Simulation summary

Within r2SCAN+rVV10, a shorted capacitor of wurtzite AlN (0001) between IrAl(110) electrodes (8 cation planes thick, CsCl-type IrAl strained to fit the film, abrupt single-domain model, polarized from bottom to top, with one N moved from the film's outermost layer into the electrode at the bottom interface, one per 83 Å², neutral cell) (remark: not checked against measurements; the electrode is strained by up to 5.8%; an electrode reconstructed; the defect may be spread over several sites) is found to have a distance of the closest iridium atom from the vacancy site in the optimised geometry of 1.21 Å.